Q: What does DFT (r2SCAN) give for LiZn3Ga in Cmcm?
A: The atomic volume is 15.1 Å^3/atom.

Q: What does B3LYP give for Zn16Ga7BO16N8 in Pm?
A: The atomic volume is 11.8 Å^3/atom.

Task: estimate the DFT (PBEsol) result for InZr4N3 in P63/mmc.
Answer: atomic volume 14.4 Å^3/atom

Q: What does r2SCAN+D4 give for Bi2TiO5 in Cmc21?
A: The atomic volume is 15.5 Å^3/atom.

Q: What does r2SCAN+rVV10 give for NH4SnBr3 in Pnma?
A: The atomic volume is 18.3 Å^3/atom.

Q: What does DFT (r2SCAN) give for TaRhP in Pnma?
A: The atomic volume is 14.1 Å^3/atom.

Q: What does DFT (r2SCAN) give for FeNi31 in I4/mmm?
A: The atomic volume is 10.6 Å^3/atom.

Q: What does DFT (r2SCAN) give for Au2CdIn in Pm?
A: The atomic volume is 20.5 Å^3/atom.

Q: What does r2SCAN+rVV10 give for CuCdAlS3 in C2221?
A: The atomic volume is 20.3 Å^3/atom.

Q: What does r2SCAN+rVV10 give for CuBS2 in I-42d?
A: The atomic volume is 13.9 Å^3/atom.

Q: What does r2SCAN+rVV10 give for Ag2SiS3 in P21/c?
A: The atomic volume is 20.9 Å^3/atom.

Task: estimate the r2SCAN+rVV10 result for Cu5Sn7 in I4mm.
Answer: atomic volume 20.0 Å^3/atom

Task: estimate the DFT (r2SCAN) result for Tm2TiO5 in Cmcm.
Answer: atomic volume 13.9 Å^3/atom

Q: What does r2SCAN+D4 give for LiPH2S2 in C2/m?
A: The atomic volume is 16.5 Å^3/atom.

Task: estimate the DFT (r2SCAN) result for Sc2FeC2 in C2/m.
Answer: atomic volume 13.4 Å^3/atom

Q: What does DFT (r2SCAN) give for Co7Ni3 in Amm2?
A: The atomic volume is 10.6 Å^3/atom.